## wurtzite AlN (P63mc), C on N's site next to interstitial H, charge +4, C1 symmetry
PBEsol at r²SCAN's lattice results
remark: the structure may be metastable in r2SCAN
bond length H-C (at the defect): 1.093 Å

## C (Fd-3m), V_{C}-H_{i} associate, charge state -2, Cs symmetry
RPBE at r²SCAN's lattice results
remark: may depend on the cell's size and k-points
bond length H-C (at the defect): 1.105 Å